DFT results

We ran vdW-DF2 on monoclinic CuCdI₃ [C2/m, monoclinic] and found that its computed band gap is 0.83 eV.
When monoclinic V₃Zn₆Al₂Ga [C2/m, monoclinic] (under an applied pressure of 4 GPa) is calculated with HISS, the computed band gap is 0.00 eV.